First-principles data

| compound | case | method | remark | ΔI_IR gained per cell (equal-height single line) [km/mol] |
|---|---|---|---|---|
| α-cristobalite SiO2(101) with 4.9 single silanols per nm² | gain peak (mostly the twist of CH2 bonded to C and O) in the infrared difference spectrum (after less before, reacting groups only, field normal to the surface, 20 cm-1 line width) of the step O-HfCl3* + glycol → O-HfCl2(OCH2CH2OH)* + HCl (earlier: HfCl4 binds at O-H and loses Cl as HCl), 1.6 nm² cell | r2SCAN+rVV10 | not checked against measurements; the product may have lower forms | 3.8 |